binary-encounter-Bethe (BEB) theory on Hartree-Fock orbitals with an ωB97M-V threshold run on gaseous ZrCl(NMe2), name: chloro(dimethylamido)zirconium (remark: not checked against measurements; Hartree-Fock's electronic state may differ from DFT's; a ground state's spin is unsure) finished: k_iz (Maxwellian, T_e = 2 eV) = 1.4e-15 m³/s, k_iz (Maxwellian, T_e = 3 eV) = 6.9e-15 m³/s, k_iz (Maxwellian, T_e = 5 eV) = 3.1e-14 m³/s, k_iz (Maxwellian, T_e = 10 eV) = 1.3e-13 m³/s
r²SCAN molecular dynamics run on HfO2, recoiling O atom, monoclinic baddeleyite structure, axes a < b < c, β = 99°, bonded to 3 Hf, 192-atom cell at 0 K, kicked along [-1 -0.35 0.36], 68° from pointing at a bonded neighbour, on a line that passes 0.8 Å from the Hf atom 3.5 Å ahead, one trajectory after a recoil of 35.7 eV finished: E_pot(t = 2.71 fs) − E_pot(perfect crystal) = 1.42 eV, E_pot(t = 3.8 fs) − E_pot(perfect crystal) = 2.50 eV, E_pot(t = 5.46 fs) − E_pot(perfect crystal) = 4.28 eV, E_pot(t = 8.33 fs) − E_pot(perfect crystal) = 7.66 eV, E_pot(t = 12.68 fs) − E_pot(perfect crystal) = 19.66 eV, E_pot(t = 18.58 fs) − E_pot(perfect crystal) = 15.40 eV
transition-state theory on rev-vdW-DF2//r²SCAN+rVV10 (no better than guessing on published processes) run on adsorbate-free Mo(110) against model SiOCH (methylated a-SiO₂, 2.8 Si-bound CH₃ and 1.4 OH per square nanometre), initial uptake of MoCl5 after the inhibitor aniline (100 Pa; a full layer wherever it stays), p_precursor = 10 Pa (remark: this method missed its lab check on sticking probabilities; first steps on ideal surfaces, not a film's selectivity; one patch of a glass that a learned potential made; the slab may have a lower form; this approach missed its lab check on selectivity; uptake on SiOCH is rough) finished: decadic logarithm of the uptake rate ratio r(Mo(110))/r(SiOCH) at 400 °C = 1.0, decadic logarithm of the uptake rate ratio r(Mo(110))/r(SiOCH) at 550 °C = 0.8
DD-PBE0 on HSE06 geometries run on 4H-SiC (P6₃mc, No. 186), Al at the Si position (Al_{Si}), 4H polytype, charge 0, spin 1/2, on the hexagonal site of Si, about C1 symmetry, nucleus: Al with 4 C at 1.97 to 2.01 Å, part of the defect, 2.01 Å from the atom with the most spin (remark: the cell is far too small for this state; sensitive to the k-mesh) finished: aluminum-27 nuclear quadrupole coupling eQV_zz/h = 3.70 MHz, Voronoi atomic spin population ρ = 0.012 electrons